First-principles data

DFT-r2SCAN predicts that YNiGe (I4<sub>1</sub>md) has an atomic volume of 18.8 Å^3/atom.